Task: estimate the SOGGA result for Pb2ZrO2Se2 (I4/mmm).
Answer: hole effective mass (harmonic mean over directions) 0.256 m_0

Q: What does DFT-r2SCAN give for LaTlS2 (lanthanum thallium sulfide) (No. 74)?
A: The hole effective mass (harmonic mean over directions) is 0.679 m_0 and the energy difference ΔE with respect to the R-3m ordered configuration is 119.2 meV atom⁻¹.